{"formula": "adsorbate-free W(110)", "case": "surface W atom (bonded to 10 W, and to W and Cl of the adsorbate; level with the adsorbate-free surface's top heavy atom; one of 2 alike) beside reacted WCl5 (split into Cl3W (on W) and 2 × Cl (on W)), at a coverage of 0.88/nm²", "xc": "RPBE ΔSCF on r2SCAN+rVV10 geometries", "remark": "its lab check passed, but had no case like this; other products may be lower", "W 4f7/2 BE (vs. EF, one-point calibration to experiment) [eV]": 31.18, "tungsten 4f7/2 core-electron binding energy shift (ΔCEBE) from the same level in the substrate [eV]": -0.21}